| Compound | Theory | d(Ir–C) at the transition state for the bond being cleaved [angstrom] | Absolute value of the transition-state imaginary frequency, frozen slab [cm⁻¹] | q_ads(TS), net Bader charge [e] | ZPE difference between transition state and initial state [eV] |
|---|---|---|---|---|---|
| elementary step Ir(cyclo[CH2CHCHCHCHCH])(EtCp)(ads) → Ir(EtCp)(ads) + cyclo[CH2CHCHCHCHCH](ads) on Ir(100) | rev-vdW-DF2 | 2.98 | 113 | -0.38 | -0.10 |